Computed values

PdSe2 (Pa-3) by PBEsol+DMFT => largest long-lived d-shell local moment in the paramagnetic state 0.076 Bohr magnetons, maximum instantaneous local moment of a d shell 0.895 Bohr magnetons, m*/m_band 1.086